Formula & Symmetry & Case & Functional & Mean distance to the nearest neighbour [Å] & Distance between the film's outermost nuclei [Å] & Shortest distance between two atoms [Å] \\
\hline
(110) tetragonal V-Rh-Pt compound V$_5$RhPt$_4$ surface & No. 123 & 5.7 Å film & r2SCAN & 2.614 & 3.732 & 2.523 \\